r2SCAN run on MgB2C2 (space group Pnnm, no. 58) finished: net magnetic moment = 0.0 μB per atom
at 0 K, r2SCAN+rVV10 run on Sb2S5 (space group P21) finished: largest clamped Pockels coefficient r = 1.63 pm/V, largest clamped n³r = 25.3 pm/V, clamped n³r over the permittivity along the field in the best direction = 3.07 pm/V
r2SCAN run on Ga4Mn12Ba4K3As16 (space group P-3m1, no. 164) finished: formation energy = -0.7 eV per atom
r2SCAN run on CdSrOS (space group P6_3mc, no. 186) finished: volume = 22 Å³ per atom
r2SCAN run on InAu2Sb (space group P-6m2, no. 187) finished: net magnetic moment = 0.0 μB per atom
r2SCAN run on full-Heusler SnFeCo2, (100) surface finished: surface energy = 1.7 J/m²
r2SCAN+rVV10 run on Sr6CaY2O9 (space group P-31m) finished: net magnetic moment = 0.0 μB per atom
r2SCAN, Reuss's bound at 300 K run on NbLaO4 (space group P2/c, no. 13) finished: Reuss bulk modulus at 300 K by r2SCAN = 133.6 GPa [expt.: NbLaO4 (C2/c): bulk modulus = 111 GPa]